Calculated properties

Crystal; Symmetry; System; Functional; Remark; Result
Br2 Se2 Zr1; P-1, #2; -; HSEsol; doubtful; average electron effective mass 1.91 m₀
Sc3Ir2Cu; P4/mmm; neutral Sc vacancy (8-fold site), 24-atom cell, from the pure elements; r²SCAN; -; energy of formation 4.30 eV
TiNbW4N6; Pmm2; C substituting for N (site 1 of 4), 1 in 12; v2-sregTM; -; average DOS within approximately ±0.4 eV of the Fermi level 0.382 states/eV per atom
Sc2Se3; Fddd; -; LDA; doubtful: it includes the strain energy of another functional's geometry; formation energy -1.73 eV per atom
S1 Sc3 Se2(001) surface; Immm, #71; 17.1 Å slab; HISS; doubtful: it includes the strain energy of another functional's geometry; specific surface energy 0.69 J/m2
Ag1 Nb6 Pt1; Pm-3, #200; substitutional Ni on the Pt site, site fraction 1/4; AM05; doubtful: it includes the strain energy of another functional's geometry; substitution energy E_sub 1.55 eV
CsKTe; P4/nmm; -; GW (G0W0@r2SCAN); -; calculated E_g 3.56 eV
Au1 Ca2 Ga1(010) surface; Amm2, #38; 8.2 Å slab; LDA; -; average DOS within approximately ±0.2 eV of the Fermi level 0.868 states/eV per atom
Cd2 Hg2 S1 Se3(11-20) surface; P3m1, #156; 8.6 Å slab; LDA; -; calculated E_g^dir 1.284 eV
Co2 Ge2 Ni1 Pd1(11-20) surface; P3m1, #156; 6.0 Å slab; EV93; -; "average DOS within approximately ±0.2 eV of the Fermi level 0.828 states/eV per atom; spin polarization around the Fermi energy -25.17 %; highest spin magnetic moment among all atomic sites 1.225 Bohr magnetons"
Cu1 Ni8; I4/mmm, #139; neutral Ni vacancy (next to 1 Cu and 11 Ni), simulation box of 27 atoms; PBEsol; -; "average DOS within approximately ±0.4 eV of the Fermi level 1.514 states/eV per atom; spin polarization around the Fermi energy -60.17 %; M_tot per cell 13.32 Bohr magnetons; highest spin magnetic moment among all atomic sites 0.645 Bohr magnetons"
Cs1 Mg1 P1; P4/nmm, #129; -; LDA; doubtful: the result may owe much to the strain of another method's geometry; calculated E_g 1.32 eV